First-principles data

We ran PET-OMat-S (machine-learned potential) on an AlRhCo₂(110) slab (Pmmm, No. 47) (8.4 Å thick layer) and found that its surface formation energy is 1.56 J/m².
We ran MACE-MPA-0 (machine-learned potential) on a fluorite-type Al₂Cu(110) slab (8.1 Å thick layer) and found that its surface formation energy is 1.14 J/m².
When an InAuCuSb(11-20) slab (P3m1, No. 156) (6.5 Å thick layer) is calculated with PBE, the surface formation energy is 0.66 J/m².
When a tetragonal rutile VO₂(001) slab (5.6 Å thick layer) is calculated with PBEsol, the surface formation energy is 1.25 J/m².
When the (0001) surface of corundum-type In2O3 (R-3c) (4.9 Å film) is calculated with r2SCAN (remark: doubtful: it includes the strain energy of another functional's geometry), the surface formation energy is 1.40 J/m².
When the (10-10) surface of eta-MgZn2 (P63/mmc) (13.4 Å film) is calculated with PBEsol, the surface formation energy is 0.91 J/m².
We ran PBE on an AlTaO₄(110) slab (C2/m, No. 12) (3.6 Å thick layer) and found that its surface formation energy is 0.74 J/m².
When the (11-20) surface of Cd2SSe (P3m1) (6.4 Å film) is calculated with revPBE+D3(BJ) (remark: doubtful: it includes the strain energy of another functional's geometry), the surface formation energy is 0.53 J/m².
We ran PBE on a La₂NiS₄(100) slab (I4/mmm, No. 139) (11.7 Å thick layer) and found that its surface formation energy is 0.43 J/m².
When a B2 RuTi(110) slab (Pm-3m, No. 221) (4.4 Å thick layer) is calculated with r2SCAN (remark: doubtful: it includes the strain energy of another functional's geometry), the surface formation energy is 2.60 J/m².
We ran LDA on a B20 RuGe(001) slab (P2₁3, No. 198) (7.3 Å thick layer) (remark: doubtful: it includes the strain energy of another functional's geometry) and found that its surface formation energy is 2.08 J/m².
We ran PET-OMat-S (machine-learned potential) on the (110) surface of zinc-blende FeN (F-43m) (10.5 Å film) and found that its surface formation energy is 1.38 J/m².
We ran PBEsol on an α-Al₂O₃(0001) slab (R-3c, No. 167) (6.6 Å thick layer) (remark: doubtful: it includes the strain energy of another functional's geometry) and found that its surface formation energy is 1.87 J/m². As measured, Al2O3 (R-3c) has a mean surface energy of 1 J/m² (from equilibrium with liquid nickel, sessile drop).
We ran PBEsol on the (010) surface of FeNiB (Ima2) (7.5 Å film) and found that its surface formation energy is 3.21 J/m².
When a (110)-oriented surface of hafnon (HfSiO₄) (9.4 Å thick layer) is calculated with LDA (remark: doubtful: it includes the strain energy of another functional's geometry), the surface formation energy is 1.74 J/m².
We ran r2SCAN on a SrPd₂Ge₂(100) slab (I4/mmm, No. 139) (4.4 Å thick layer) and found that its surface formation energy is 0.96 J/m².
We ran PET-OMat-S (machine-learned potential) on an IrRhAl₂(110) slab (P4/mmm, No. 123) (6.3 Å thick layer) and found that its surface formation energy is 1.83 J/m².
When a FeB-type TiSi(100) slab (9.7 Å thick layer) is calculated with PBEsol, the surface formation energy is 2.60 J/m².
When an ordered YSc₀.₅Al₀.₅N₂(11-20) slab (R3m, No. 160) (4.9 Å thick layer) is calculated with LDA (remark: doubtful: it includes the strain energy of another functional's geometry), the surface formation energy is 2.82 J/m².
We ran MACE-MPA-0 (machine-learned potential) on the (010) surface of ZnTiO3 (Pna21) (5.1 Å film) and found that its surface formation energy is 0.93 J/m².
When a Ga₃PSb₂(100) slab (Imm2, No. 44) (6.2 Å thick layer) is calculated with r2SCAN, the surface formation energy is 0.64 J/m².
When a ZrMoN₂(11-20) slab (P-6m2, No. 187) (7.5 Å thick layer) is calculated with PBE, the surface formation energy is 1.51 J/m².
When the (111) surface of Pd (Fm-3m) (6.8 Å film) is calculated with PBEsol (remark: doubtful: it includes the strain energy of another functional's geometry), the surface formation energy is 1.76 J/m². In experiments on Pd (fcc, Fm-3m), the mean surface energy is 2.1 J/m².
When a TiVO₄(100) slab (I-4m2, No. 119) (3.8 Å thick layer) is calculated with PBE, the surface formation energy is 0.38 J/m².